Computed values

Calculations on a surface Pt atom (bonded to 9 Pt, and to O of the adsorbate; level with the adsorbate-free surface's top heavy atom; one of 3 alike) beside intact adsorbed O2 on bare Pt(111) (coverage 0.94 per nm²) with RPBE ΔSCF on r2SCAN+rVV10 geometries yield a Pt 4f7/2 BE (vs. E_F, one-point calibration to experiment) of 71.12 eV and a Pt 4f7/2 chemical shift referenced to the substrate's own Pt 4f7/2 line of 0.06 eV.
Calculations on a Pt atom (in C3H9Pt; bonded to 3 C, and to 4 Al of the surface) of reacted Pt(MeCp)Me3 (split into C3H9Pt (on Al) and C6H7 (on Al)) on bare Al(111) (coverage 0.91 per nm²) with r2SCAN ΔSCF on r2SCAN+rVV10 geometries (remark: its lab check passed, but had no case like this; its calibration, in a metal, may not carry over; other products may be lower; less sure for a transition metal in a compound) yield a Pt 4f7/2 BE (vs. E_F, one-point calibration to experiment) of 72.89 eV.
Calculations on a Pt atom (in C8H13Pt; bonded to 7 C, and to 3 Cu of the surface) of the adsorbed product of the step Pt(MeCp)Me3 → Pt(MeCp)Me2* + Me* on adsorbate-free Cu(111) (at a coverage of 1.14/nm²) with PBEsol ΔSCF on r2SCAN+rVV10 geometries (remark: its lab check passed, but had no case like this; its calibration, in a metal, may not carry over; the product may have lower forms; less sure for a transition metal in a compound) yield a Pt 4f7/2 BE (vs. E_F, one-point calibration to experiment) of 72.40 eV.